Computed values

Calculations on Ni4Al3Ge [R3] with r²SCAN, from the Fermi surface yield an average plasma frequency ω_p of 4.09 eV.